Calculated properties

Formula & Space group & Functional & Density of states at the Fermi level [per eV per atom] \\
\hline
ZrTa5Ru6 & P2/m & DFT (r2SCAN) & 0.62 \\
monoclinic Ag$_{2}$Au$_{3}$Sn$_{2}$ & C2/m, #12 & DFT (r2SCAN) & 0.33 \\
tetragonal YRu$_{4}$P$_{2}$ & P4$_{2}$/mnm, #136 & DFT (r2SCAN) & 0.76 \\
Ta3W & Immm & DFT (r2SCAN) & 0.86 \\
hexagonal Mg$_{2}$PdSn & P6$_{3}$/mmc, #194 & DFT (r2SCAN) & 0.21 \\
Ca2NiZn3Ge4 & P-4m2 & DFT (r2SCAN) & 0.38 \\
cubic TiVWCr & F$\bar{4}$3m, #216 & DFT (r2SCAN) & 0.88 \\
orthorhombic Y$_{2}$ScTe$_{3}$ & Immm, #71 & r2SCAN+rVV10 & 0.60 \\